We ran DFT (PBE) on K$_{2}$Ag$_{2}$SeTe (#99) (ε_[001] = +1.6%, uniaxial) and found that its lowest optical phonon frequency at Γ (imaginary shown as negative) is 12.18 1/cm.
We ran PET-MAD-S 1.6 (machine-learned potential) on KTlI$_{2}$ (#164) and found that its lowest optical phonon frequency at Γ (imaginary shown as negative) is 37.71 1/cm.
When BaMgTi2O6 (R3m) is calculated with r2SCAN meta-GGA, the lowest optical phonon frequency at Γ (imaginary shown as negative) is -169.6 1/cm.
When BaCaOS (#160) is calculated with DFT (PBE), the lowest optical phonon frequency at Γ (imaginary shown as negative) is 84.45 1/cm, the average ε$_{∞}$ is 4.763, the mean long-wavelength refractive index is 2.182 and the optical birefringence (extraordinary minus ordinary) is -0.009.
When La$_{2}$O$_{2}$Se (#164) is calculated with PET-OMat-S (machine-learned potential), the lowest optical phonon frequency at Γ (imaginary shown as negative) is 97.50 1/cm.
When cubic diamond (C) (under biaxial strain of -1.5% in the (001) plane) is calculated with DFT (PBE), the lowest optical phonon frequency at Γ (imaginary shown as negative) is 1317 1/cm, the average ε$_{∞}$ is 5.820, the mean long-wavelength refractive index is 2.412 and the optical birefringence (extraordinary minus ordinary) is 0.044. Measurements on unstrained C (diamond, Fd-3m) find an electronic permittivity of 5.7 (from n squared) and a refractive index of 2.4 (visible). Measurements on unstrained C (graphite, P63/mmc) find a size of the birefringence of 0.5 (single crystal).
When NaAu2Ni2P4 (P-3m1) is calculated with PET-OMat-S (machine-learned potential), the lowest optical phonon frequency at Γ (imaginary shown as negative) is -35.98 1/cm.
We ran DFT (PBE) on LiNaO (#139) and found that its lowest optical phonon frequency at Γ (imaginary shown as negative) is -121.1 1/cm.
We ran MACE-MPA-0 (machine-learned potential) on TiCoAgAl (P4mm) (-3.6% biaxial strain in the (001) plane, other dimensions held) and found that its lowest optical phonon frequency at Γ (imaginary shown as negative) is 111.1 1/cm.
When ReO3-type WO$_{3}$ (under biaxial strain of +1% in the (001) plane) is calculated with AM05, the lowest optical phonon frequency at Γ (imaginary shown as negative) is -325.3 1/cm.
We ran DFT (PBEsol) on BaCaZr2O6 (P4/mmm) and found that its lowest optical phonon frequency at Γ (imaginary shown as negative) is -147.1 1/cm.
When MgCdTe$_{2}$ (#160) is calculated with BLYP, the lowest optical phonon frequency at Γ (imaginary shown as negative) is 42.86 1/cm.